Within PBEsol, SrCa5Zn6 (space group Cmmm) is found to have a bulk modulus of 36 GPa.

Within HSE12, TlO₃Cl (space group R3m) is found to have a computed band gap of 6.0 eV.

Within r²SCAN, the point defect In(Fe) in LiSr₂Fe₂N₃ (lithium strontium iron nitride) (space group C2/c) (1-in-8 replacement) is found to have a computed widest gap near the Fermi level of 0.632 eV and a computed gap between filled and empty levels of 0.632 eV.

A (010)-oriented film of IrAsTe (ca. 12 Å thick) was studied in HISS, where its computed smallest direct gap equals 1.443 eV.